TiMnGaC in P63mc was studied in MACE-MPA-0 (machine-learned potential), where its ΔEf equals -0.49 eV/atom.

Within PBEsol, a (101)-cut slab of Al2CuSc3 (about 12 Å thick ({310} on the underlying cubic axes), with In for the outermost Al) is found to have a D(E) averaged from about 0.2 eV below to about 0.2 eV above EF of 0.692 states/eV per atom.

Within PBEsol, AsAuCa (11-20) in P63mc, No. 186 (11.0 Å film) is found to have a surface energy γ of 0.79 J m-2.

A neutral zinc vacancy (site 1 of 6) in ordered Mg0.125Cd0.125Zn0.75O in Pm, No. 6 (32-atom cell) was studied in r2SCAN+D3(BJ), where its theoretical maximum gap around the Fermi energy equals 1.188 eV and its theoretical gap between the highest occupied and lowest unoccupied levels equals 0.000 eV.

Within r2SCAN+rVV10, C15 Cr2Ti is found to have a D(E) averaged from about 0.4 eV below to about 0.4 eV above EF of 0.575 states/eV per atom.

Within PBEsol, Ag2RaSe4Si (010) in I222, No. 23 (10.9 Å film) is found to have an electron affinity χ of 3.71 eV.

FeRuScZr in F-43m, No. 216 was studied in vdW-DF-cx, where its D(E) averaged from about 0.2 eV below to about 0.2 eV above EF equals 0.721 states/eV per atom and its Fermi-surface average of vF equals 4.142 10⁵ m/s.

Cd2HgS2Te in Imm2 was studied in PBEsol (remark: without LO-TO splitting), where its top zone-centre optical mode equals 274 cm-1.

Lead replacing silicon in Hf5Si3 in P63/mcm, No. 193 (1 in 12) was studied in r2SCAN, where its ΔE_sub equals 2.20 eV.

Indium replacing gallium (next to 2 As and 2 Bi) in As3BiGa4 in C2, No. 5 (1 in 24) was studied in LDA (remark: doubtful: it includes the strain energy of another functional's geometry), where its ΔE_sub equals 0.46 eV.

Al9Cu2Ir in P4/mmm, No. 123 was studied in PBEsol, where its D(E) averaged from about 0.4 eV below to about 0.4 eV above EF equals 0.337 states/eV per atom.

Pd2SiY in P63/mmc, No. 194 was studied in PBEsol, where its c33 equals 175.5 GPa, its c44 equals 53.86 GPa, its Poisson's ratio νH in the Hill approximation equals 0.325, its longitudinal sound velocity vl (polycrystalline) equals 5.079 km/s, its polycrystalline shear wave velocity equals 2.586 km/s and its θD^el equals 331.9 K.

ordered InP0.75As0.25 (11-20) in R3m, No. 160 (10.5 Å film) was studied in r2SCAN, where its electron affinity χ equals 3.99 eV.

Within HSE06, a neutral Pb interstitial in K2PbCr2O8 in R-3m (26-atom cell, from the pure elements) (remark: doubtful: it includes the strain energy of another functional's geometry) is found to have an E_f of 4.98 eV.

Within MVS, the (100) surface of Rh8Pd in I4/mmm (8.0 Å film) is found to have a workfunction of 4.28 eV.

Tellurium replacing antimony in Ca4SSb2 in I-42d, No. 122 (1 in 8) was studied in PBEsol (remark: doubtful: the moment doesn't fit the electron count, so bands are partly filled on this k-mesh), where its total spin moment ms of the cell equals 0.667 Bohr magnetons and its largest single-site spin moment (m_max) equals 0.021 Bohr magnetons.

Within r2SCAN, Al4Ga4N7O in Cm, No. 8 (close pair) is found to have a shortest O–O distance of 3.001 Å.

Ba3OSi in I4/mcm, No. 140 was studied in MACE-MPA-0 (machine-learned potential), where its ΔEf equals -1.22 eV/atom.

AlIr4 in I4/m, No. 87 was studied in PBEsol, where its lowest q = 0 optical phonon frequency ν_opt (minus sign if imaginary) equals 129.2 cm-1.

Within HSE12s, ordered Cd0.6Zn0.4Se0.4Te0.6 (100) in Imm2, No. 44 (6.5 Å film) is found to have a valence band maximum below the vacuum level of 5.72 eV.

Zinc replacing silicon in HfSiW in Pnma, No. 62 (1 in 8) was studied in r2SCAN, where its D(E) averaged from about 0.4 eV below to about 0.4 eV above EF equals 0.301 states/eV per atom.

Within r2SCAN+rVV10, Cl substituting for S (next to 3 Hf) in HfSn2S2Se4 in P3m1 (1 in 8) is found to have a theoretical gap between the highest occupied and lowest unoccupied levels of 0.000 eV.

Ca substituting for La (4-fold site) in La3NbO7 in Cmcm (16.7% Ca) was studied in r2SCAN, where its lattice constant a equals 11.12 Å, its lattice parameter b equals 7.600 Å, its lattice parameter c equals 7.741 Å, its average distance from the dopant site to its 4 nearest neighbors equals 2.410 Å and its atomic volume change ΔΩ/Ω0 equals -0.723 %.

GeIrLa in P213, No. 198 was studied in PBEsol (remark: without LO-TO splitting), where its top zone-centre optical mode equals 270 cm-1.

Within r2SCAN, FeMoS4W2 in P-1, No. 2 is found to have a ρ of 7.891 g/cc, a mean NN distance of 2.410 Å, a lattice constant a of 6.486 Å, a lattice parameter b of 6.509 Å, a lattice parameter c of 6.555 Å and an average distance from Mo to its 9 nearest neighbors of 2.591 Å.

A free-standing 2D crystal of Hf2PtS3Se3 in Cm, No. 8 (1 layer) was studied in MACE-MPA-0+D3(BJ) (machine-learned potential), where its ΔEf equals -0.95 eV/atom.

The (11-20) surface of CoPdNi2 in P3m1 (7.7 Å film) was studied in HSE06 (remark: doubtful: the run may have ended in a false, metastable or unconverged electronic or spin state), where its D(E) averaged from about 0.2 eV below to about 0.2 eV above EF equals 0.203 states/eV per atom, its near-EF spin polarization equals 13.66 % and its largest single-site spin moment (m_max) equals 2.326 Bohr magnetons.

MnNiS3Se in Cm, No. 8 was studied in PBEsol+DMFT, where its long-time d-shell moment in the paramagnet (maximum over sites) equals 2.677 Bohr magnetons and its largest instantaneous d-shell magnetic moment equals 3.014 Bohr magnetons.

BaPt2Sb2 in C2/m, No. 12 was studied in HSE06, where its D(E) averaged from about 0.2 eV below to about 0.2 eV above EF equals 0.466 states/eV per atom.

Within rVV10, Ga5InSe5Te in Cm, No. 8 is found to have a mean atomic volume of 27.6 A^3/atom.

The (110) surface of Mg2AuAg in Fm-3m (6.9 Å film) was studied in HSE06, where its theoretical band gap equals 0.00 eV.

Chlorine replacing tellurium in NbSe2Te2Zr in P2/m, No. 10 (1 in 8) was studied in HSE06+D3(BJ), where its ΔE_sub equals -1.41 eV.